Calculated properties

Rh(hfac) adsorbed on Rh(211), hfac: hexafluoroacetylacetonate by r²SCAN+rVV10//rev-vdW-DF2 (remark: the same calculation in rev-vdW-DF2 missed its lab check; the slab's lower magnetic state isn't used) => E_f [Rh(s)/H2O(g)/CH4(g)/HF(g)/H2(g) references] 8.67 eV
chlorine substituting for oxygen in amorphous indium zinc oxide with In:Zn = 1:1, at an O site originally bonded to Zn at 1.95 Å, In at 2.05 Å, In at 2.11 Å, Fermi level at the conduction band minimum, against ½Cl2 and ½O2 by DFT (r2SCAN) (remark: a learned potential made the glass; not checked against measurements; one site in one model; in a larger cell the conduction band may take its electrons; includes a lasting rearrangement of the glass) => formation energy at charge -1 3.67 eV